Ti₂WGe₂ (space group No. 127) | r²SCAN+SOC | calculated band-gap energy 0.00 eV
CaCoNiGa₂ (space group No. 131) | PBEsol | calculated band-gap energy 0.00 eV
TiSiC₂ (space group No. 160), R3m configuration, 12% heteroatomic pairs | HSE06 | calculated band-gap energy 1.13 eV
Cd3SnS3Te (space group Amm2) | HSE06 | calculated band-gap energy 0.00 eV
Ga6PAs2Sb3 (space group P1) | B3LYP | calculated band-gap energy 0.61 eV
Al5Cd (space group Pmma) | r²SCAN+SOC | calculated band-gap energy 0.00 eV
TiCoPtAl (space group No. 216), [001] axis strained uniaxially by -2.4% | PBEsol+DMFT | calculated band-gap energy 0.00 eV
UGeSe (space group No. 139) | PBEsol+SOC (remark: doubtful) | calculated band-gap energy 0.00 eV
GdCoIn5 (space group P4/mmm) | LDA+U | calculated band-gap energy 0.00 eV
YMn₃Ga₉ (space group No. 12), [001] axis strained uniaxially by +3% | PBEsol+DMFT | calculated band-gap energy 0.00 eV
Sc2Ag2Cu2InSn (space group P-4m2) | HSE06 | calculated band-gap energy 0.00 eV
Ba₂TiSnS₆ (space group No. 99), biaxially strained by -1.6% in the (001) plane | r2SCAN | calculated band-gap energy 0.00 eV